1. Ca5MgTe5S (Cm): DFT-HSE06 calculated electronic band gap 2.40 eV
2. In2Ga3Al2P7 (R3m): DFT-HSE06 unit cell dimension a 3.952 Å, lattice constant c 67.97 Å
3. Ca2Cu3AlGe4 (P-4m2), neutral point defect N(i), 30-atom cell, from the pure elements: optPBE-vdW (remark: doubtful: it includes the strain energy of another functional's geometry) formation enthalpy 1.04 eV
4. Zr3SSe4Te (P3m1), As substituting for S, 1 in 4: DFT (LDA) (remark: doubtful: it includes the strain energy of another functional's geometry) substitutional energy 2.16 eV